CrKCs2BrCl5 (space group I4mm) by PBEsol => maximum spin magnetic moment on a single atom 2.820 μB
ZnAuAgSiS4 (space group I-4), -1% biaxial strain parallel to (001) by HSE06 => computed VBM–CBM gap 1.97 eV
Y2SiCrO8 (space group I-4), pressurized to 4 GPa by PBEsol => average volume per atom 10.9 Å3/atom
NpF4 (space group I41/amd) by PBEsol => net spin moment 0.60 Bohr magnetons per atom
Sn4Ta4TeSe3 (space group I4mm), -1% biaxial strain in the (001) plane by AM05 => electronic density of states near the Fermi level (within about 0.4 eV) 0.470 states/eV per atom
VMo2PtS8 (space group P2/m), on the lattice of VMo2PtSe8 by r2SCAN+rVV10 => computed VBM–CBM gap 0.00 eV
BiSeI (space group P21/m), -0.5% biaxial strain parallel to (100) by rev-vdW-DF2 => harmonic average of the effective mass of holes over crystal directions 0.870 m0, strain-induced change in total energy 0.228 meV/atom, half-trace of the in-plane stress tensor (compression negative) -0.196 GPa
CdLi4N2 (space group C2/m), (0001) in-plane biaxial strain of +2.4%, no out-of-plane cell relaxation by HSE06+BSE => median of the optical transition energies 4.200 eV
C14H24Ge2 (space group C2/m) by LDA (remark: doubtful: it includes the strain energy of another functional's geometry) => formation energy from the elements -0.06 eV atom⁻¹
Cu2BeGeSe4 (space group Ama2) by r²SCAN (remark: doubtful: it includes the strain energy of another functional's geometry) => formation energy from the elements -0.37 eV atom⁻¹
AlMg3B8 (space group P6/mmm) by SG4 => bulk modulus B 165 GPa
ordered Zn0.75Hg0.25S0.5Se0.5 (space group R3m) by r²SCAN => harmonic average of the effective mass of holes over crystal directions 0.311 m0
PtCo4V2GeSi4 (space group I4mm), pressurized to 2.5 GPa by r²SCAN => average volume per atom 11.6 Å3/atom
FeY2C (space group Immm), NSP calculation by PBEsol => average volume per atom 20.2 Å3/atom
Fe3In (space group Pm-3n) by r²SCAN => computed VBM–CBM gap 0.00 eV
YbKO2 (space group R-3m), in the unit cell of RbYbO2 by HSE06 (remark: 4f levels left out) => computed direct band gap 5.013 eV
Na2InAlSe4 (space group I-4) by r²SCAN => electron band mass 0.26 m0
Ag4TeSe5 (space group I4/m) by HSE06 => computed VBM–CBM gap 0.00 eV
ordered In0.125Ga0.375Al0.5N (space group R3m) by HSE06 => average volume per atom 11.4 Å3/atom
Al4NiRh3 (space group P4/mmm) by MS2 => average volume per atom 12.8 Å3/atom
Al2NiCo (space group Pmma) by r²SCAN => distance from cobalt to the furthest atom in its first coordination sphere 2.461 Å
FeCoPt (space group P63/mmc), at 1.5 GPa by r²SCAN => average volume per atom 12.9 Å3/atom
Rb2CsNbO4 (space group I-42m), +4.5% shear strain between [001] and [100] by M06-SX => computed direct band gap 5.032 eV
Ge2BiSc3Te8 (space group Pm), +1% [010] uniaxial strain by rev-vdW-DF2 => strain-induced change in total energy 0.501 meV/atom, σ (uniaxial, tension positive) 0.554 GPa